Task: estimate the ωB97M-V//ωB97X-D3(BJ) result for the capture of a free electron by vapor-phase Ru(CO)2(N2) with dissociation to Ru(CO)2⁻ + N2 (remark: not checked against measurements).
Answer: minimum energy thermochemically required for the reaction at 0 K -0.41 eV

Q: What does CCSD(T)//ωB97X-D3(BJ) give for dissociative ionization of gas-phase RuCl(NH2) by electron impact to give Ru(NH2)⁺ + Cl + 2e⁻ (remark: not checked against measurements)?
A: The minimum energy thermochemically required for the reaction at 0 K is 11.45 eV.

Task: estimate the ωB97M-V//ωB97X-D3(BJ) result for the gas-phase dissociative ionization e⁻ + SnMe3(OAc) → SnMe3⁺ + OAc + 2 e⁻ (remark: not checked against measurements).
Answer: minimum energy thermochemically required for the reaction at 0 K 10.52 eV

Task: estimate the r2SCAN-D4//ωB97X-D3(BJ) result for the electron-impact fragmentation of GeH(OH)2 gas into the positive ion GeH(OH)⁺ and the negative ion OH⁻ (remark: not checked against measurements).
Answer: minimum energy thermochemically required for the reaction at 0 K 10.15 eV

Q: What does B2GP-PLYP-D3(BJ)//ωB97X-D3(BJ) give for the formation of the loosely bound complex SnH(OH2)⁻ and a free H atom by DEA to SnH2(OH2) in the gas phase (remark: not checked against measurements)?
A: The minimum energy thermochemically required for the reaction at 0 K is 1.51 eV.

Q: What does ωB97M-V//ωB97X-D3(BJ) give for the gas-phase dissociative ionization e⁻ + BMe3(PH3) → BMe2(PH3) + CH3⁺ + 2 e⁻ (remark: not checked against measurements)?
A: The minimum energy thermochemically required for the reaction at 0 K is 13.34 eV.

Task: estimate the CCSD(T)//ωB97X-D3(BJ) result for the dissociative attachment of a free electron to CHF2I (gas phase, products CHFI⁻ and F) (remark: not checked against measurements).
Answer: minimum energy thermochemically required for the reaction at 0 K 3.36 eV

Q: What does PBE0-D3(BJ)//ωB97X-D3(BJ) give for the BBr2 + I⁺ + 2e⁻ channel in the electron ionization of gas-phase BBr2I (remark: not checked against measurements)?
A: The minimum energy thermochemically required for the reaction at 0 K is 13.74 eV.

Q: What does B2GP-PLYP-D3(BJ)//ωB97X-D3(BJ) give for the gas-phase dissociative ionization e⁻ + InH2(NEtMe) → InH(NEtMe) + H⁺ + 2 e⁻ (remark: not checked against measurements)?
A: The minimum energy thermochemically required for the reaction at 0 K is 16.51 eV.

Q: What does ωB97M-V//ωB97X-D3(BJ) give for the gas-phase ion-pair formation e⁻ + IrCp(cod) → Ir(cod)⁺ + Cp⁻ + e⁻ (cod: 1,5-cyclooctadiene) (remark: not checked against measurements)?
A: The minimum energy thermochemically required for the reaction at 0 K is 9.12 eV.

Q: What does r2SCAN-D4//ωB97X-D3(BJ) give for the gas-phase ion-pair formation e⁻ + Mo(PhEt)(CO) → Mo(PhEt)⁻ + CO⁺ + e⁻ (PhEt: ethylbenzene) (remark: not checked against measurements)?
A: The minimum energy thermochemically required for the reaction at 0 K is 15.68 eV.

Q: What does PBE0-D3(BJ)//ωB97X-D3(BJ) give for the gas-phase dissociative electron attachment e⁻ + SiF3(OMe) → SiF2(OMe)⁻ + F (remark: not checked against measurements)?
A: The minimum energy thermochemically required for the reaction at 0 K is 4.84 eV.

Q: What does CCSD(T)//ωB97X-D3(BJ) give for the loss of F⁻ from BFCl2 on gas-phase electron attachment to leave neutral BCl2 (remark: not checked against measurements)?
A: The minimum energy thermochemically required for the reaction at 0 K is 3.75 eV.

Q: What does ωB97M-V//ωB97X-D3(BJ) give for the gas-phase dissociative electron attachment e⁻ + TiClBr2 → TiBr2 + Cl⁻ (remark: not checked against measurements)?
A: The minimum energy thermochemically required for the reaction at 0 K is 0.72 eV.

Task: estimate the PBE0-D3(BJ)//ωB97X-D3(BJ) result for the gas-phase dissociative electron attachment e⁻ + SiF2BrI → SiF2Br⁻ + I (remark: not checked against measurements).
Answer: minimum energy thermochemically required for the reaction at 0 K 0.56 eV

Task: estimate the B2GP-PLYP-D3(BJ)//ωB97X-D3(BJ) result for the gas-phase ion-pair formation e⁻ + MgF(OH) → MgF⁺ + OH⁻ + e⁻ (remark: not checked against measurements).
Answer: minimum energy thermochemically required for the reaction at 0 K 10.75 eV

Task: estimate the ωB97M-V//ωB97X-D3(BJ) result for the loss of O⁻ from ReOCl3 on gas-phase electron attachment to leave neutral ReCl3 (remark: not checked against measurements).
Answer: minimum energy thermochemically required for the reaction at 0 K 4.67 eV

Q: What does ωB97M-V//ωB97X-D3(BJ) give for the gas-phase dissociative electron attachment e⁻ + Ge(O)Me → GeMe⁻ + O (remark: not checked against measurements)?
A: The minimum energy thermochemically required for the reaction at 0 K is 3.82 eV.

Task: estimate the r2SCAN-D4//ωB97X-D3(BJ) result for the gas-phase dissociative ionization e⁻ + Ru(dmpd)2 → Ru(dmpd)⁺ + dmpd + 2 e⁻ (dmpd: 2,4-dimethylpentadienyl) (remark: not checked against measurements).
Answer: minimum energy thermochemically required for the reaction at 0 K 10.12 eV

Q: What does ωB97M-V//ωB97X-D3(BJ) give for electron attachment to an isolated GeCl(OH)2 molecule with dissociation into neutral GeCl(OH) and the OH⁻ anion (remark: not checked against measurements)?
A: The minimum energy thermochemically required for the reaction at 0 K is 0.30 eV.

Q: What does ωB97M-V//ωB97X-D3(BJ) give for electron attachment to an isolated SiH3(NH2) molecule with dissociation into neutral SiH3 and the NH2⁻ anion (remark: not checked against measurements)?
A: The minimum energy thermochemically required for the reaction at 0 K is 3.73 eV.

Q: What does PBE0-D3(BJ)//ωB97X-D3(BJ) give for the gas-phase dissociative ionization e⁻ + PbOCl2 → PbOCl + Cl⁺ + 2 e⁻ (remark: not checked against measurements)?
A: The minimum energy thermochemically required for the reaction at 0 K is 14.57 eV.

Q: What does ωB97M-V//ωB97X-D3(BJ) give for the H⁻ + ZnBr⁺ ion-pair channel of gas-phase ZnHBr under electron impact (remark: not checked against measurements)?
A: The minimum energy thermochemically required for the reaction at 0 K is 11.25 eV.

Q: What does r2SCAN-D4//ωB97X-D3(BJ) give for electron attachment to an isolated CF3CH2CHF2 molecule with dissociation into neutral CHF2CH2 and the CF3⁻ anion (parent molecule: 1,1,1,3,3-pentafluoropropane) (remark: not checked against measurements)?
A: The minimum energy thermochemically required for the reaction at 0 K is 2.37 eV.

Task: estimate the r2SCAN-D4//ωB97X-D3(BJ) result for the Cl⁻ + SiClI⁺ ion-pair channel of gas-phase SiCl2I under electron impact (remark: not checked against measurements).
Answer: minimum energy thermochemically required for the reaction at 0 K 8.45 eV

Task: estimate the r2SCAN-D4//ωB97X-D3(BJ) result for dissociative ionization of gas-phase CH2ClI by electron impact to give CHClI⁺ + H + 2e⁻.
Answer: minimum energy thermochemically required for the reaction at 0 K 11.88 eV

Task: estimate the r2SCAN-D4//ωB97X-D3(BJ) result for electron attachment to an isolated TiCl(NH2)2 molecule with dissociation into neutral TiCl(NH2) and the NH2⁻ anion (remark: not checked against measurements).
Answer: minimum energy thermochemically required for the reaction at 0 K 3.47 eV

Task: estimate the CCSD(T)//ωB97X-D3(BJ) result for dissociative ionization of gas-phase CBrI3 by electron impact to give CI3⁺ + Br + 2e⁻.
Answer: minimum energy thermochemically required for the reaction at 0 K 9.60 eV

Q: What does PBE0-D3(BJ)//ωB97X-D3(BJ) give for the gas-phase dissociative ionization e⁻ + MoCp(allyl)(CO) → Mo(allyl)(CO)⁺ + Cp + 2 e⁻ (remark: not checked against measurements; a ground state's spin is unsure)?
A: The minimum energy thermochemically required for the reaction at 0 K is 10.93 eV.

Q: What does PBE0-D3(BJ)//ωB97X-D3(BJ) give for electron attachment to an isolated Sn(SH)3 molecule with dissociation into neutral Sn(SH)2 and the SH⁻ anion (remark: not checked against measurements)?
A: The minimum energy thermochemically required for the reaction at 0 K is -0.85 eV.

Task: estimate the B2GP-PLYP-D3(BJ)//ωB97X-D3(BJ) result for the gas-phase dissociative electron attachment e⁻ + AuMe2(PMe3) → AuMe(PMe3) + CH3⁻ (remark: not checked against measurements).
Answer: minimum energy thermochemically required for the reaction at 0 K 0.20 eV

Q: What does B2GP-PLYP-D3(BJ)//ωB97X-D3(BJ) give for the HfI3 + I⁺ + 2e⁻ channel in the electron ionization of gas-phase HfI4 (remark: not checked against measurements; includes a large, rough spin-orbit shift)?
A: The minimum energy thermochemically required for the reaction at 0 K is 14.17 eV.